Task: estimate the transition-state theory on ωB97M-V//r2SCAN+rVV10 with a CCSD(T) cluster correction result for the etch step (*O)SiF3 + *Si-F → *O-*Si + SiF4(g) (SiF4 leaving, with a neighbour's F; once the site has reacted with 2 HF) on F-covered α-cristobalite SiO2(101), 4.9 F per nm² (1.63 nm² cell) (remark: r2SCAN+rVV10 missed its lab check on barriers; a lower path may exist).
Answer: log10 of the rate constant of crossing the barrier in s⁻¹ (25 °C) -41.6, log10 of the rate constant of crossing the barrier in s⁻¹ (250 °C) -18.6 and log10 of the rate constant of crossing the barrier in s⁻¹ (600 °C) -6.4

Task: estimate the transition-state theory on r2SCAN+rVV10 result for the reaction Si2H5* + H* → SiH2* + SiH4(g) (elimination from an adsorbed fragment; the group's SiH3 leaves with the other site's H) at neighbouring atoms of two dimers in one row (Ge-Si2H5 and Ge-H) on Si(001)-(2×1) with all other surface sites capped by H (2.36 nm² cell) (remark: not checked against measurements).
Answer: log10 of the rate constant of crossing the barrier in s⁻¹ (400 °C) -3.1, log10 of the rate constant of crossing the barrier in s⁻¹ (600 °C) 0.8, log10 of the rate constant of crossing the barrier in s⁻¹ (800 °C) 3.2 and log10 of the rate constant of crossing the barrier in s⁻¹ (1000 °C) 4.9

Task: estimate the transition-state theory on HSE06-D3(BJ)//r2SCAN+rVV10 result for the reaction C(CH3)3* → H* + CH2C(CH3)2(g) (β-hydride elimination; the group's β H atom goes to a surface Si atom that is two bonds from its site) at the two atoms of one dimer (Si-C(CH3)3 and Si-H) on otherwise bare Si(001)-(2×1) (2.36 nm² cell) (remark: not checked against measurements; a state with two lone dangling bonds may have a lower, spin-polarized form).
Answer: log10 of the rate constant of crossing the barrier in s⁻¹ (400 °C) -1.4, log10 of the rate constant of crossing the barrier in s⁻¹ (600 °C) 2.0, log10 of the rate constant of crossing the barrier in s⁻¹ (800 °C) 4.1 and log10 of the rate constant of crossing the barrier in s⁻¹ (1000 °C) 5.6

Task: estimate the transition-state theory on HSE06-D3(BJ)//r2SCAN+rVV10 result for the reaction NH2* → NH* + H* (decomposition of an adsorbed fragment; the group's H moves to a surface C atom that is bonded to its site) at two bonded surface atoms (Si-NH2 and bare C) on otherwise H-covered (11-20) surface of 4H-SiC (1.07 nm² cell) (remark: r2SCAN+rVV10 missed its lab check on barriers).
Answer: log10 of the rate constant of crossing the barrier in s⁻¹ (1100 °C) 4.9, log10 of the rate constant of crossing the barrier in s⁻¹ (1350 °C) 6.2 and log10 of the rate constant of crossing the barrier in s⁻¹ (1600 °C) 7.1

Task: estimate the transition-state theory on rev-vdW-DF2//r2SCAN+rVV10 result for the reaction H* + H* → H2(g) (recombinative desorption) at neighbouring atoms of two dimers in one row (Si-H and Si-H) on Si(001)-2×1 surface with a single subsurface P atom beneath the reactive site, otherwise clean (2.36 nm² cell) (remark: r2SCAN+rVV10 missed its lab check on barriers; a bare dimer is flat rather than buckled in some state; its electronic state is in doubt).
Answer: log10 of the rate constant of crossing the barrier in s⁻¹ (400 °C) -3.6, log10 of the rate constant of crossing the barrier in s⁻¹ (600 °C) 0.3, log10 of the rate constant of crossing the barrier in s⁻¹ (800 °C) 2.8 and log10 of the rate constant of crossing the barrier in s⁻¹ (1000 °C) 4.5

Task: estimate the transition-state theory on rev-vdW-DF2//r2SCAN+rVV10 result for the reaction Cl* + H* → HCl (ligand's removal by adsorbed hydrogen; following HCl → Cl* + H*) on bare Ru(0001) (1.01 nm² cell) (remark: not checked against measurements; the products lie above the transition state).
Answer: log10 of the rate constant of crossing the barrier in s⁻¹ (100 °C) -12.5, log10 of the rate constant of crossing the barrier in s⁻¹ (200 °C) -6.7, log10 of the rate constant of crossing the barrier in s⁻¹ (300 °C) -2.9 and log10 of the rate constant of crossing the barrier in s⁻¹ (400 °C) -0.3

Q: What does transition-state theory on RPBE//r2SCAN+rVV10 give for the reaction O-H* + HfCl4 → O-HfCl3* + HCl (first ligand exchange) on OH- and H-covered AlN(10-10), each outermost Al bearing one OH and each outermost N one H (0.93 nm² cell) (remark: r2SCAN+rVV10 missed its lab check on barriers; a lower path may exist)?
A: The log10 of the rate constant of crossing the barrier in s⁻¹ (from the adsorbed state, 100 °C) is 0.4, the log10 of the rate constant of crossing the barrier in s⁻¹ (from the adsorbed state, 200 °C) is 3.0, the log10 of the rate constant of crossing the barrier in s⁻¹ (from the adsorbed state, 300 °C) is 4.7 and the log10 of the rate constant of crossing the barrier in s⁻¹ (from the adsorbed state, 400 °C) is 5.9.

Task: estimate the transition-state theory on rev-vdW-DF2//r2SCAN+rVV10 result for the reaction TiCl2* → TiCl* + Cl* (further dissociation; following TiCl4 → TiCl3* + Cl* and then TiCl3* → TiCl2* + Cl*; the grafted Ti is bonded to four Mo of the surface) on bare Mo(110) surface (1.12 nm² cell) (remark: not checked against measurements).
Answer: log10 of the rate constant of crossing the barrier in s⁻¹ (from the start of the path, 100 °C) 7.2, log10 of the rate constant of crossing the barrier in s⁻¹ (from the start of the path, 200 °C) 8.4, log10 of the rate constant of crossing the barrier in s⁻¹ (from the start of the path, 300 °C) 9.1 and log10 of the rate constant of crossing the barrier in s⁻¹ (from the start of the path, 400 °C) 9.6

Q: What does transition-state theory on r2SCAN+rVV10 give for the reaction Ru(dmbd)(CO)3 → C9H9O3Ru* + H* (dissociative adsorption; dmbd = 2,3-dimethylbutadiene) on bare Pt(111) surface (1.07 nm² cell) (remark: this method missed its lab check on barriers; a higher saddle may lie on the way; its electronic state is in doubt)?
A: The log10 of the rate constant of crossing the barrier in s⁻¹ (from the adsorbed state, 100 °C) is -0.5, the log10 of the rate constant of crossing the barrier in s⁻¹ (from the adsorbed state, 200 °C) is 2.4, the log10 of the rate constant of crossing the barrier in s⁻¹ (from the adsorbed state, 300 °C) is 4.3 and the log10 of the rate constant of crossing the barrier in s⁻¹ (from the adsorbed state, 400 °C) is 5.6.

Task: estimate the transition-state theory on HSE06-D3(BJ)//r2SCAN+rVV10 result for the reaction Si4H10(g) → Si2H5* + Si2H5* (dissociative adsorption) at two bonded surface atoms (bare Ge and bare Ge) on Ge(110) surface with its remaining dangling bonds terminated by H (1.36 nm² cell) (remark: r2SCAN+rVV10 missed its lab check on barriers).
Answer: log10 of the rate constant of crossing the barrier in s⁻¹ (from the adsorbed state, 300 °C) 5.5, log10 of the rate constant of crossing the barrier in s⁻¹ (from the adsorbed state, 400 °C) 6.5 and log10 of the rate constant of crossing the barrier in s⁻¹ (from the adsorbed state, 500 °C) 7.3

Task: estimate the transition-state theory on HSE06-D3(BJ)//r2SCAN+rVV10 result for the reaction O-AlMe2* + H2O2 → O-AlMe(OMe)* + H2O (oxidant's insertion; following O-H* + AlMe3 → O-AlMe2* + CH4; the grafted Al is bonded to one O and one OH of the surface) on OH-terminated α-Al2O3(0001) with a bridging-OH coverage of 15.3 per nm² (1.37 nm² cell) (remark: not checked against measurements).
Answer: log10 of the rate constant of crossing the barrier in s⁻¹ (from the adsorbed state, 300 °C) 7.9 and log10 of the rate constant of crossing the barrier in s⁻¹ (from the adsorbed state, 400 °C) 8.8

Task: estimate the transition-state theory on HSE06-D3(BJ)//r2SCAN+rVV10 result for the reaction NH2* + H* → NH3(g) (recombinative desorption) at two neighbouring top atoms (Ga-NH2 and Ga-H) on otherwise H-covered In0.25Ga0.75N(0001) (H on three top atoms in four, 1.11 nm² cell) (remark: r2SCAN+rVV10 missed its lab check on barriers; one random arrangement of the alloy; the products lie above the transition state).
Answer: log10 of the rate constant of crossing the barrier in s⁻¹ (700 °C) 5.8, log10 of the rate constant of crossing the barrier in s⁻¹ (900 °C) 7.0 and log10 of the rate constant of crossing the barrier in s⁻¹ (1100 °C) 7.9